Calculated properties

Task: estimate the HSE06 result for As1 K1 Pd1 S4 (I4/mcm, tetragonal).
Answer: calculated minimum vertical gap between the valence and conduction bands 2.75 eV and bandgap calculated with spin–orbit coupling (SOC) 2.48 eV

Q: What does HSE06 give for praseodymium metaborate (PrB₃O₆) (C2/c, monoclinic) (remark: 4f levels left out)?
A: The calculated minimum vertical gap between the valence and conduction bands is 7.39 eV.

Q: What does HSE06 give for AgC₅O₃NH₄S (C2, monoclinic)?
A: The calculated minimum vertical gap between the valence and conduction bands is 3.77 eV and the bandgap calculated with spin–orbit coupling (SOC) is 3.70 eV.

Q: What does HSE06 give for F7 Si1 Y1 (P2₁, monoclinic)?
A: The calculated minimum vertical gap between the valence and conduction bands is 10.20 eV and the bandgap calculated with spin–orbit coupling (SOC) is 10.17 eV.

Task: estimate the r2SCAN+rVV10 result for CuAuGa2Te4 (I-4).
Answer: calculated minimum vertical gap between the valence and conduction bands 0.37 eV and bandgap calculated with spin–orbit coupling (SOC) 0.19 eV

Task: estimate the HSE06 result for ordered RbMg₀.₅Zn₀.₅F₃ (P4/mmm, tetragonal).
Answer: calculated minimum vertical gap between the valence and conduction bands 8.16 eV and bandgap calculated with spin–orbit coupling (SOC) 7.67 eV

Task: estimate the HSE06 result for Ce2 Cs3 S6 Y1 (C2/m, monoclinic).
Answer: calculated minimum vertical gap between the valence and conduction bands 2.81 eV

Q: What does r2SCAN+rVV10 give for Hg1 In2 S1 Se3 (P1, triclinic)?
A: The calculated minimum vertical gap between the valence and conduction bands is 1.10 eV and the bandgap calculated with spin–orbit coupling (SOC) is 1.01 eV.

Q: What does HSE06 give for Ac1 Be1 N3 Th1 (P2₁/m, monoclinic)?
A: The calculated minimum vertical gap between the valence and conduction bands is 1.68 eV, the bandgap calculated with spin–orbit coupling (SOC) is 1.30 eV and the calculated direct band gap with SOC is 1.66 eV.

Task: estimate the HSE06 result for O4 Se1 Yb1 (Cmcm, orthorhombic).
Answer: calculated minimum vertical gap between the valence and conduction bands 0.77 eV, bandgap calculated with spin–orbit coupling (SOC) 0.27 eV and calculated direct band gap with SOC 0.27 eV

Task: estimate the HSE06 result for Rb2Cu3PdF12 (R-3m).
Answer: calculated minimum vertical gap between the valence and conduction bands 3.15 eV

Q: What does HSE06 give for O5 Ru1 Sr2 Zn1 (Cmc2₁, orthorhombic)?
A: The calculated minimum vertical gap between the valence and conduction bands is 2.53 eV.

Task: estimate the HSE06 result for La3 Mo1 O6 (R3̄, rhombohedral).
Answer: calculated minimum vertical gap between the valence and conduction bands 2.86 eV

Q: What does HSE06 give for I2 K1 (C2/m, monoclinic)?
A: The calculated minimum vertical gap between the valence and conduction bands is 2.40 eV, the bandgap calculated with spin–orbit coupling (SOC) is 2.23 eV and the calculated direct band gap with SOC is 2.23 eV.

Task: estimate the r2SCAN result for Cs2Pb(CO3)2 (R-3m).
Answer: calculated minimum vertical gap between the valence and conduction bands 4.33 eV and bandgap calculated with spin–orbit coupling (SOC) 3.61 eV

Q: What does r2SCAN give for Ge4 Li10 O16 Zn3 (P1, triclinic)?
A: The calculated minimum vertical gap between the valence and conduction bands is 3.96 eV.